| Compound | Space group | Case | Method | Remark | Result |
|---|---|---|---|---|---|
| Y<sub>2</sub>ScInN<sub>4</sub> | P4/mmm | - | GGA-PBEsol | without LO-TO splitting | highest Γ-point phonon frequency 491 cm^-1 |
| Cs2AgF5 | P4/mmm | - | HSE12s | - | calculated band gap 2.30 eV |
| ThTlInF<sub>6</sub> | P-6 | - | SCAN+rVV10 | - | calculated band gap 2.76 eV |
| BaSr<sub>3</sub>Mg<sub>2</sub>As<sub>4</sub> | Cm | uniaxial [001] strain of +1.5%, laterally clamped | HSE06 hybrid DFT | - | calculated minimum direct band gap 1.616 eV |
| RhPt<sub>5</sub> | C2/m | - | rVV10 | doubtful: it includes the strain energy of another functional's geometry | ΔE<sub>f</sub> 0.04 eV per atom |
| SrMg<sub>3</sub>La<sub>2</sub> | P4/mmm | - | GGA-PBEsol | - | electrical resistivity at 300 K 73.6 micro-ohm cm |
| Al<sub>5</sub>N<sub>2</sub>As<sub>3</sub> | Imm2 | - | PET-OMat-S (machine-learned potential) | without LO-TO splitting | highest Γ-point phonon frequency 669 cm^-1 |
| Fe2RuAl3 | P4/mmm | - | HSE06 hybrid DFT | doubtful: it relaxed to a cell whose proportions differ from the given one's by over 8% | density of electronic states g(E) within roughly 0.2 eV on either side of the Fermi level 0.314 states/eV per atom; spin polarization around the Fermi energy -22.85 %; largest local magnetic moment (spin contribution) 2.751 μ_B |
| Pb4HgS3Se2 | R3m | - | HSE03+SOC | doubtful | CBM effective mass 0.27 m0 |
| Hf<sub>2</sub>MoPd | Fm-3m | - | PET-OMat-S (machine-learned potential) | - | ΔE<sub>f</sub> -0.41 eV per atom |
| Ga<sub>3</sub>Al<sub>2</sub>AsBi<sub>4</sub> | Imm2 | lattice fixed to that of Ga<sub>3</sub>Al<sub>2</sub>AsSb<sub>4</sub> | DFT-LDA | - | density of electronic states g(E) within roughly 0.2 eV on either side of the Fermi level 0.052 states/eV per atom |
| ZrHf<sub>2</sub>S<sub>2</sub>Se<sub>4</sub> | P3m1 | - | mTASK | - | calculated band gap 1.25 eV |
| xenotime YPO<sub>4</sub> | I4<sub>1</sub>/amd | - | PET-OMAD-S (machine-learned potential) | - | Hill shear modulus 65.32 GPa; aggregate Young's modulus Y (VRH) 170.0 GPa; C<sub>11</sub> 262.3 GPa; C<sub>12</sub> 32.81 GPa; C<sub>13</sub> 94.13 GPa; C<sub>33</sub> 356.9 GPa |
| MgBePb<sub>2</sub>As<sub>4</sub> | I-4 | - | BEEF-vdW | - | lowest optical phonon frequency at Γ (imaginary shown as negative) 48.85 cm^-1 |
| SnGeSe<sub>4</sub> | C2/m | - | rVV10 | - | lowest optical phonon frequency at Γ (imaginary shown as negative) 54.49 cm^-1 |
| Hf2SnS3Te3 | P3m1 | - | rVV10 | - | average volume per atom 27.3 Å^3/atom |